DFT results

r2SCAN on r2SCAN+rVV10 geometries gives an O atom (bonded to H and O; donating an H bond to O) of intact adsorbed H2O2 on hydroxylated m-ZrO2(-111) at a bridging OH coverage of 4.5 nm⁻² (adsorbed at a surface density of 0.75 × 10¹⁴ per cm²) (remark: at best metastable, as a reacted form is lower; a bond of the surface opens) a ground-state q_Bader(O) of -0.64 e.

r2SCAN on r2SCAN+rVV10 geometries gives an O atom (in C5O5W; bonded to C; O-C 1.15 Å) of the adsorbed product of the step W(CO)6 → W(CO)5* + CO on hydroxylated m-HfO2(-111) slab with 2.3 singly coordinated and 2.3 bridge-bonded OH groups per nm² of surface (adsorbed at a surface density of 0.76 × 10¹⁴ per cm²) (remark: the product may have lower forms) a ground-state q_Bader(O) of -1.15 e, an atoms-in-molecules (AIM) charge on O with the core vacancy present and its charge counted of -0.68 e and an adsorbate Bader electron gain in the core-hole state (overstates charge transfer) of 0.15.

r2SCAN on r2SCAN+rVV10 geometries predicts that a surface O atom (bonded to Si, and to Sb of the adsorbate; 0.3 Å below the adsorbate-free surface's top heavy atom) beside the adsorbed product of the step O-SbCl2* + H2S → O-SbCl(SH)* + HCl (earlier: SbCl3 binds at O-H and loses Cl as HCl) on α-cristobalite SiO2(101) with 4.9 Q³ silanols/nm² (adsorbed at a surface density of 0.61 × 10¹⁴ per cm²) (remark: the product may have lower forms) has a ground-state q_Bader(O) of -1.46 e.

r2SCAN on r2SCAN+rVV10 geometries gives a surface O atom (bonded to 3 Ti, and to Al of the adsorbate; 1.2 Å below the adsorbate-free surface's top heavy atom) beside the adsorbed product of the step AlMe2* → AlMe* + Me* (earlier: AlMe3 monomer dissociates at its bond to Me) on bare (101) surface of anatase TiO2 (adsorbed at a surface density of 0.86 × 10¹⁴ per cm²) (remark: the product may have lower forms) a ground-state q_Bader(O) of -1.39 e and an atoms-in-molecules (AIM) charge on O with the core vacancy present and its charge counted of -0.87 e.

r2SCAN on r2SCAN+rVV10 geometries predicts that a surface O atom (bonded to O and 3 La; 1.4 Å below the adsorbate-free surface's top heavy atom) beside reacted ClF3 (split into ClF (on La) and 2 × F (on La)) on bare hexagonal La2O3(0001) (coverage 0.83 per nm²) (remark: other products may be lower) has a ground-state q_Bader(O) of -0.76 e.

r²SCAN gives an Al_Ge-P_Ge pair in α-quartz germanium dioxide (space group P3_121, #152) (q = 0) an O QTAIM charge (single atom, 2.9 Å from the defect centre, lower-valued of 2 site types there) of -1.41 e, a q_Bader(O) for one atom 2.9 Å from the defect center (higher of 2 distinct values at this distance) of -1.25 e, a Ge Bader charge (one atom, 3.5 Å from the defect center) of 2.53 e, a Ge Bader charge (one atom, 3.6 Å from the defect center) of 2.51 e, a Ge Bader charge (one atom, 3.8 Å from the defect center) of 2.54 e and a Ge Bader charge (one atom, 3.9 Å from the defect center) of 2.52 e.

r2SCAN on r2SCAN+rVV10 geometries predicts that a surface O atom (bonded to Si, and to Ti of the adsorbate; accepting an H bond from N; 0.1 Å above the adsorbate-free surface's top heavy atom) beside reacted Ti(NMe2)4 (turned into C8H25N4Ti (with H from the slab, on O)) on (0001) surface of β-Si3N4 with OH and NH coverages of 6.0 and 6.0 nm⁻² (adsorbed at a surface density of 0.67 × 10¹⁴ per cm²) (remark: the surface is metastable, as it has a lower form; other products may be lower) has a ground-state q_Bader(O) of -1.54 e and an atoms-in-molecules (AIM) charge on O with the core vacancy present and its charge counted of -0.89 e.

r2SCAN on r2SCAN+rVV10 geometries gives an O atom (bonded to C, and to Ta of the surface) of intact adsorbed acetic acid on amorphous Ta2O5 surface with OH at an areal density of 4.7 nm⁻² (adsorbed at a surface density of 0.79 × 10¹⁴ per cm²) (remark: one small patch, and a learned potential made the glass; the surface is metastable, as it has a lower form; at best metastable, as a reacted form is lower) a ground-state q_Bader(O) of -1.24 e, an atoms-in-molecules (AIM) charge on O with the core vacancy present and its charge counted of -0.71 e and an adsorbate Bader electron gain in the core-hole state (overstates charge transfer) of 0.16.

r2SCAN on r2SCAN+rVV10 geometries gives a surface O atom (bonded to H and Zn, and to Sn of the adsorbate; donating an H bond to O; 0.5 Å above the adsorbate-free surface's top heavy atom) beside the adsorbed product of the step O-Sn(NMe2)3* + H2O → O-Sn(NMe2)2(OH)* + HNMe2 (earlier: Sn(NMe2)4 binds at O-H and loses NMe2 as HNMe2) on hydroxylated wurtzite ZnO(0001) with a bridging OH density of 5.6 × 10¹⁴ cm⁻² (adsorbed at a surface density of 0.92 × 10¹⁴ per cm²) (remark: the slab has an unscreened polarization field; the product may have lower forms) a ground-state q_Bader(O) of -1.32 e and an atoms-in-molecules (AIM) charge on O with the core vacancy present and its charge counted of -0.84 e.

r²SCAN gives Hg on Ga's site in beta-Ga2O3 (space group C2/m) (charge -1, on the Ga site with 6 O at 1.94 to 2.07 Å) an average partial charge from Bader analysis of 3 oxygen atoms 2.2 Å away from the defect center of -1.24 e, an O Bader charge (one atom, 2.3 Å from the defect center) of -1.27 e, an average partial charge from Bader analysis of 2 oxygen atoms 2.4 Å away from the defect center of -1.28 e, an O Bader charge (one atom, 3.1 Å from the defect center) of -1.29 e, an average partial charge from Bader analysis of 2 gallium atoms 3.1 Å away from the defect center of 2.00 e and an average partial charge from Bader analysis of 2 gallium atoms 3.2 Å away from the defect center of 1.90 e.